First-principles data

- SrZnOS (Pnma): HSE calculated minimum direct band gap 3.80 eV, calculated band gap including spin-orbit coupling 3.79 eV
- RuAsTe (P2$_{1}$/c): GW (G0W0@r2SCAN) calculated minimum direct band gap 1.61 eV, renormalisation factor Z at the valence-band maximum 0.76, renormalisation factor Z at the conduction-band minimum 0.75, calculated band gap including spin-orbit coupling 1.32 eV, calculated minimum direct band gap with spin-orbit coupling 1.57 eV
- Cu$_{2}$HgSiTe$_{2}$S$_{2}$ (C2): HSE calculated minimum direct band gap 1.01 eV, calculated band gap including spin-orbit coupling 0.95 eV, calculated minimum direct band gap with spin-orbit coupling 0.95 eV
- KAgHgBr$_{6}$ (P1): HSE calculated minimum direct band gap 2.65 eV, calculated band gap including spin-orbit coupling 2.52 eV, calculated minimum direct band gap with spin-orbit coupling 2.57 eV